MgHg4Te5 in I-4m2, (100) surface, 6.9 Å film by GGA-PBE → electron affinity 3.75 eV
Ca6N2SbAs in Fm-3m by GGA-PBE (remark: doubtful) → static dielectric constant 35.6